First-principles data

| crystal | case | method | number of H-bonds accepted from outer-shell waters |
|---|---|---|---|
| aqueous [VO(C6H5O7)(OH)(H2O)]⁻ | octahedral, singlet, ligand bound by 1 alcohol O and 2 carboxyl O, protonated at carboxyl O; ligand, in any protonation state: citrate | B3LYP-D4/C-PCM with 12 explicit outer waters | 7 |